DFT results

PBE predicts that behierite (BTaO4) (remark: doubtful) has a me* of 4.34 mₑ. PBE+D3(BJ) predicts that a sheet of Sb2Se3 (space group Pnma) (2 layers) has a me* of 0.19 mₑ.